Calculated properties

A N atom occupying an O lattice site (site 4 of 8) in ordered Hf$_{0.75}$Ti$_{0.25}$O$_{2}$ in No. 6 (1/32 substitution) was studied in r2SCAN+D3(BJ) (remark: doubtful: it includes the strain energy of another functional's geometry), where its energy of substitution equals 5.02 eV.